Q: What does GGA-PBEsol give for AlLi2Zn3 (space group R-3m, no. 166) (remark: without LO-TO splitting)?
A: The highest phonon wavenumber at q = 0 (without LO–TO splitting) is 382 cm-1.

Q: What does GGA-PBEsol give for GaNaSe2 (space group P-3m1, no. 164) (remark: without LO-TO splitting)?
A: The highest phonon wavenumber at q = 0 (without LO–TO splitting) is 243 cm-1.

Task: estimate the GGA-PBEsol result for CsNa2 (space group P6_3/mmc, no. 194) (remark: without LO-TO splitting).
Answer: highest phonon wavenumber at q = 0 (without LO–TO splitting) 116 cm-1

Q: What does GFN1-xTB (tight binding) give for SeZr2 (space group P6_3/mmc, no. 194) (biaxial ε∥ = +1%, (11-20) plane) (remark: doubtful: it relaxed to a cell whose proportions differ from the given one's by over 8%; without LO-TO splitting)?
A: The highest phonon wavenumber at q = 0 (without LO–TO splitting) is 146 cm-1.

Q: What does PET-OMat-S (machine-learned potential) give for InNZr2 (space group P6_3/mmc, no. 194) (biaxial ε∥ = +0.75%, (0001) plane) (remark: without LO-TO splitting)?
A: The highest phonon wavenumber at q = 0 (without LO–TO splitting) is 485 cm-1.

Q: What does rVV10 give for Ag2I6Te (space group P-31m, no. 162) (remark: without LO-TO splitting)?
A: The highest phonon wavenumber at q = 0 (without LO–TO splitting) is 134 cm-1.

Q: What does r²SCAN give for Ti4Cr (space group I4/m) (+3% biaxial strain in the (001) plane, other dimensions held) (remark: without LO-TO splitting)?
A: The highest phonon wavenumber at q = 0 (without LO–TO splitting) is 255 cm-1.

Q: What does MACE-MPA-0 (machine-learned potential) give for BeCu2I4 (space group I-42m, no. 121) (remark: without LO-TO splitting)?
A: The highest phonon wavenumber at q = 0 (without LO–TO splitting) is 409 cm-1.